Calculated properties

Ca16HfGe15N32 (space group #82), (101) surface / r2SCAN / surface energy: 1.6 J/m²
PbSeO4 (space group P21/c), (011) surface / r2SCAN+rVV10 / surface energy: 0.4 J/m²
La6PtAg5 (space group #65), (100) surface / r2SCAN / surface energy: 0.8 J/m²
Co2RuSn (space group #225), (111) surface / r2SCAN / surface energy: 1.7 J/m²
lithium nickel vanadate (LiNiVO4) (space group #74), (121) surface / r2SCAN / surface energy: 1.0 J/m²
FeB-type lanthanum monosilicide (space group #62), (101) surface / r2SCAN / surface energy: 1.0 J/m²
Rb3GeTe3 (space group #15), (010) surface / r2SCAN+rVV10 / surface energy: 0.3 J/m²
LaPd (space group Cmcm), (150) surface / r2SCAN / surface energy: 1.0 J/m²
Pd8Au2Hg (space group #12), (51-1) surface / r2SCAN / surface energy: 1.3 J/m²
SmMnSi (space group #129), (001) surface / r2SCAN / surface energy: 0.9 J/m²
Ag8In7TcTe8Se8 (space group #5), (110) surface / r2SCAN+rVV10 (remark: perhaps lowered by a distortion) / surface energy: 0.5 J/m²
Bi24ZrSb7S48 (space group #1), (010) surface / r2SCAN+rVV10 / surface energy: 0.3 J/m²
Hg4Te3Se (space group #31), (120) surface / r2SCAN+rVV10 (remark: perhaps lowered by a distortion) / surface energy: 0.2 J/m²
Fe7Ni2 (space group #164), (10-10) surface / r2SCAN / surface energy: 2.5 J/m²
Sc3GeSe2 (space group Immm), (103) surface / r2SCAN / surface energy: 0.7 J/m²
Sc2SeS2 (space group C2/m), (131) surface / r2SCAN / surface energy: 0.5 J/m²
ZrTiSi2 (space group #31), (110) surface / r2SCAN / surface energy: 1.9 J/m²
Bi16Mg7InO48 (space group Fmmm), (111) surface / r2SCAN / surface energy: 1.2 J/m²
HgCd3S4 (space group P-43m), (310) surface / r2SCAN+rVV10 (remark: perhaps lowered by a distortion) / surface energy: 0.6 J/m²
CaTi2Ir2 (space group I4/mmm), (103) surface / r2SCAN+rVV10 / surface energy: 1.8 J/m²
Rb2AgNbS4 (space group #70), (012) surface / r2SCAN+rVV10 / surface energy: 0.3 J/m²
BaSn3S4 (space group Pm), (11-1) surface / r2SCAN+rVV10 / surface energy: 0.4 J/m²
Au2Cd3 (space group P-3m1), (02-21) surface / r2SCAN (remark: perhaps lowered by a distortion) / surface energy: 0.7 J/m²
Li4Ca3Si2N6 (space group C2/m), (010) surface / r2SCAN / surface energy: 1.1 J/m²